Computed values

amorphous In-Zn oxide (In:Zn = 2:1), In atom (bonded to 7 O at 2.15 to 2.50 Å), defect-free, quenched sample 4; HSE06 on r²SCAN geometries (remark: such values missed their lab check, which had only other elements; a learned potential made the glass); C_Q (e²qQ/h) of ¹¹⁵In 141 MHz
amorphous In-Ga-Zn oxide (In:Ga:Zn = 2:1:2), In atom (bonded to 6 O; 3.70 Å from the defect) at an O vacancy with one H 2.9 Å away (charge -1; as H on metal; the missing O was bonded to 2 Ga and 1 Zn; the metals nearest to the vacant site are In at 2.1 Å, In at 2.1 Å, Zn at 2.2 Å, Zn at 3.3 Å and Ga at 3.4 Å); r²SCAN (remark: such values missed their lab check, which had only other elements; a learned potential made the glass; it may ionize in a larger cell; metals trap two of the electrons, and in HSE06 such forms are almost never as stable as charge +1; includes a lasting rearrangement of the glass); C_Q (e²qQ/h) of ¹¹⁵In -188 MHz; ηQ 0.47
amorphous mixed oxide of indium, gallium and zinc in the atomic proportions 4:1:1, In atom (bonded to 5 O; 2.61 Å from the defect) at an O vacancy holding one H (charge +1; as H on metal; the missing O was bonded to 2 In and 1 Ga; nearest metals Ga at 1.7 Å, In at 2.4 Å, In at 2.6 Å, In at 3.3 Å and In at 3.6 Å); r²SCAN (remark: such values missed their lab check, which had only other elements; a learned potential made the glass; the sign means little, as η is near 1); C_Q (e²qQ/h) of ¹¹⁵In 226 MHz; ηQ 0.99
amorphous mixed oxide of indium, gallium and zinc in the atomic proportions 2:1:1, In atom (bonded to 5 O; 3.23 Å from the defect) at an O vacancy with one H 2.3 Å away (charge -1; as H on metal; the missing O was bonded to 1 In and 2 Ga; the metals nearest to the vacant site are Ga at 1.7 Å, In at 1.7 Å, Ga at 2.2 Å, Zn at 3.2 Å and In at 3.2 Å); r²SCAN (remark: such values missed their lab check, which had only other elements; a learned potential made the glass; it may ionize in a larger cell; metals trap two of the electrons, and in HSE06 such forms are almost never as stable as charge +1); C_Q (e²qQ/h) of ¹¹⁵In 192 MHz; ηQ 0.71
amorphous indium-zinc oxide (5:1 In:Zn), In atom (bonded to 5 O; to 6 O without the defect; 2.65 Å from the defect) at an O vacancy (charge 0; the missing O was bonded to 3 In; nearest metals In at 1.5 Å, In at 1.9 Å, In at 2.7 Å, In at 2.8 Å and Zn at 2.9 Å); HSE06 on r²SCAN geometries (remark: such values missed their lab check, which had only other elements; a learned potential made the glass; the sign means little, as η is near 1); C_Q (e²qQ/h) of ¹¹⁵In 264 MHz
amorphous In-Ga oxide (In:Ga = 3:1), In atom (bonded to 6 O; 3.42 Å from the defect) at an O vacancy holding two H (charge 0; as two H on metals; the missing O was bonded to 3 In and 1 Ga; nearest metals Ga at 2.1 Å, In at 2.2 Å, In at 2.2 Å, In at 2.3 Å and In at 3.6 Å); r²SCAN (remark: such values missed their lab check, which had only other elements; a learned potential made the glass); C_Q (e²qQ/h) of ¹¹⁵In 259 MHz; ηQ 0.15
amorphous mixed oxide of indium, gallium and zinc in the atomic proportions 3:2:1, In atom (bonded to 5 O; to 6 O without the defect; 2.92 Å from the defect) at interstitial H (charge +1; as a hydroxyl; nearest metals Ga at 2.4 Å, Ga at 2.6 Å, Ga at 2.6 Å, In at 2.6 Å and In at 2.9 Å); HSE06 on r²SCAN geometries (remark: such values missed their lab check, which had only other elements; a learned potential made the glass); C_Q (e²qQ/h) of ¹¹⁵In 224 MHz
amorphous In-Zn oxide (In:Zn = 1:5), In atom (bonded to 5 O; to 6 O without the defect; 2.82 Å from the defect) at interstitial H (charge -1; as H on metal; nearest metals Zn at 1.7 Å, In at 1.9 Å, In at 2.8 Å, Zn at 2.8 Å and Zn at 2.9 Å); HSE06 on r²SCAN geometries (remark: such values missed their lab check, which had only other elements; a learned potential made the glass; usually not the lowest form at this charge); C_Q (e²qQ/h) of ¹¹⁵In -208 MHz